Calculated properties

Cd2TeS in I-42d / PBEsol, with HSE06's band energies / electron weighted mobility μw (mobility × DOS mass^(3/2)) 36 cm²/Vs / c-axis electron mobility (tetragonal, trigonal or hexagonal) 800 cm²/Vs
lanthanum magnesium oxide La3MgO in No. 221 / r2SCAN+rVV10 / volumetric mass density 5.70 g/cm3 / energy relative to competing phases -32 meV/atom / E_coh per atom 4.79 eV/atom / DOS at the Fermi level 0.70 per eV per atom
Sc2InS in R-3m / r²SCAN / calculated band gap Eg 0.00 eV
Ba6Ni25S27 in Pm-3m / r²SCAN / volumetric mass density 5.21 g/cm3 / energy relative to competing phases 41 meV/atom / E_coh per atom 4.42 eV/atom / DOS at the Fermi level 0.72 per eV per atom
Fe-Co compound Fe5Co4 in No. 139 / r²SCAN / volumetric mass density 8.33 g/cm3 / energy relative to competing phases 53 meV/atom / E_coh per atom 4.85 eV/atom / DOS at the Fermi level 0.43 per eV per atom
olivine Lu2ZnS4 / HSE / average volume per atom 23.0 Å3/atom
BiSb3S6(10-1) surface in No. 11 / r2SCAN+rVV10 / surface energy 0.28 J/m^2
Gd2Cl3 in C2/m / r²SCAN / magnetic moment per atom 0.00 μB/atom